Computed values

[GGA-PBE] TiPtSi2 (Pmn21), -0.75% biaxial strain in the (001) plane: volume = 14 Å³ per atom
[rev-vdW-DF2] TiWSe₂Te₂ (P3m1): density of states within about 0.2 eV of the Fermi level = 0.391 states/eV per atom
[GGA-PBE] ordered Si₀.₅Ge₀.₂₅Sn₀.₂₅ (P3m1), under biaxial strain of -1% in the (0001) plane (remark: without LO-TO splitting): highest zone-center phonon frequency = 373 cm⁻¹
[rev-vdW-DF2] TiPt4Te6Se4 (P3m1): lattice constant a = 3.909 Å, lattice constant c = 26.88 Å, density = 8.914 g/cm³, mean distance to the nearest neighbour = 2.656 Å, shortest distance from Te to its first shell of neighbours = 2.654 Å, longest distance from Te to its first shell of neighbours = 2.798 Å
[LDA] GaBSb2 (P-4m2): volume = 22 Å³ per atom
[GGA-PBEsol] rock-salt PbTe: density = 8.314 g/cm³, mean distance to the nearest neighbour = 3.222 Å, lattice constant a = 6.443 Å, mean distance from the Te site to its 6 nearest neighbours = 3.222 Å [observed: density = 8242 kg/m³ (cubic, 300 K), a = 6.454 Å (fcc, 298 K)]
[GGA-PBE] ordered SnS₁.₅Se₀.₅, 2D sheet (remark: doubtful: the cells may differ in a second way, such as a distortion that only some of them made, so their differences needn't come from the stated change): ionization potential = 6.5 eV
[GGA-PBEsol] ordered Sn₀.₅Si₀.₅O₂ (P2₁), +1% biaxial (010) strain at constant perpendicular cell length: energy relative to the unstrained cell = 0.118 meV/atom, mean in-plane stress, positive in tension = 0.508 GPa